First-principles data

Zr2AgH3 [P-3m1] by r2SCAN => crystallographic density D$_{x}$ 6.73 g/cm3, ΔE vs. competing phases 86 meV atom⁻¹, cohesive energy E$_{c}$ 3.95 eV per atom, density of states at the Fermi level 0.40 per eV per atom
beta-MnO2 [P42/mnm] by r2SCAN+U => modulus of rigidity 119 GPa, elastic modulus 308 GPa
Hf11Ti35VSi [Pm] by PBEsol => computed bandgap 0.00 eV
Ba5 F2 O4 [P$\bar{3}$m1] by r2SCAN+rVV10 => crystallographic density D$_{x}$ 5.80 g/cm3, ΔE vs. competing phases 34 meV atom⁻¹, cohesive energy E$_{c}$ 5.38 eV per atom
In17 Mo2 Nb1 O36 Tc1 [P1] by r2SCAN => bulk modulus B 171 GPa
Cu1 Ga3 Se5 [P1] by r2SCAN+rVV10 => bulk modulus B 49 GPa
Pt6 Sn1 Ti1 [R$\bar{3}$m] by r2SCAN => modulus of rigidity 80 GPa, elastic modulus 215 GPa
Cu1 Pd3 Sn4 Zr4 [P$\bar{4}$3m] by r2SCAN => bulk modulus B 125 GPa
Pd5AlTe [P4/mmm] by r2SCAN => magnetization M 0.00 μB per atom
(110)-oriented Ir1 Sn2 surface [Fm$\bar{3}$m] by r2SCAN => E$_{vac}$ − E$_{F}$ 4.51 eV
PdAu3S4 [Cmmm] by a learned potential, on a structure that the potential relaxed and DFT didn't => volume after relaxation with a machine-learning interatomic potential instead of DFT 20.48 Å³/atom, ΔE$_{f}$ with both energy and relaxation from an ML potential instead of DFT 0.018 eV per atom, MLIP energy above competing phases (MLIP-relaxed structure, no DFT relaxation) 142 meV atom⁻¹
Rb3Ga2AlTe6 [C2/c] by r2SCAN+rVV10 => computed bandgap 1.77 eV
MgMoO4 [P-1] by r2SCAN => bulk modulus B 60 GPa
Ga6 Mg4 Se13 [I$\bar{4}$3m] by r2SCAN+rVV10 => crystallographic density D$_{x}$ 3.90 g/cm3, ΔE vs. competing phases 142 meV atom⁻¹, cohesive energy E$_{c}$ 3.46 eV per atom
(100)-oriented N1 Zr2 surface [I4$_{1}$/amd] by PBEsol => surface energy γ 1.88 J/m²
Cs1 Sc12 Te15 [P$\bar{6}$2m] by r2SCAN+rVV10 => crystallographic density D$_{x}$ 4.93 g/cm3, ΔE vs. competing phases 33 meV atom⁻¹, cohesive energy E$_{c}$ 4.59 eV per atom, density of states at the Fermi level 0.31 per eV per atom
Cs4Zn3As2S2 [Cccm] by HSE06+D3 => magnetization M 0.00 μB per atom
AgNb2O6 [Pbcn] by HSE06 => computed bandgap 2.02 eV
La5Se2S5 [C2/m] by PBEsol => magnetization M 0.00 μB per atom
Al1 La2 O10 Ta2 Tl1 [C2/c] by r2SCAN => formation energy -3.20 eV per atom
(001)-oriented S6 Ta3 Zn1 surface [P2$_{1}$/m] by PBEsol => surface energy γ 0.40 J/m²
Ca2AgCd3As4 [P-3m1] by r2SCAN => crystallographic density D$_{x}$ 5.78 g/cm3, ΔE vs. competing phases 43 meV atom⁻¹, cohesive energy E$_{c}$ 2.82 eV per atom, density of states at the Fermi level 0.28 per eV per atom
K4 Pd3 Se2 [P$\bar{3}$m1] by r2SCAN => formation energy -0.71 eV per atom
O6 Pb1 Sn1 Ti1 [P$\bar{1}$] by r2SCAN+rVV10 => formation energy -2.10 eV per atom
K1 Na1 O4 Ti1 [C2/c] by HSE06 => magnetization M 0.00 μB per atom
NiMnGe2O6 [R-3] by r2SCAN+U => magnetization M 0.00 μB per atom
(100)-oriented CaBe2Ge2-type ThNi$_{2}$P$_{2}$ surface by RPBE => E$_{ads}$(H) from RPBE -0.63 eV, E$_{ads}$(N) from RPBE -0.66 eV, DFT-RPBE ΔΔE_ads(H − N) 0.03 eV
As1 O4 V1 [P2$_{1}$/m] by r2SCAN => computed smallest valence-to-conduction band separation at the same k-point 2.69 eV
Hf8Ti25Si15 [I422] by r2SCAN => formation energy -0.62 eV per atom
F1 I2 In1 Sr1 [P4/nmm] by optB86b-vdW => magnetization M 0.00 μB per atom
B26 Be2 Hf1 Mg3 [P$\bar{1}$] by G₀W₀@r2SCAN => computed QP gap at the G0W0 level 1.21 eV
Cl1 F3 Ge2 [P2$_{1}$3] by HSE06 => computed bandgap 4.95 eV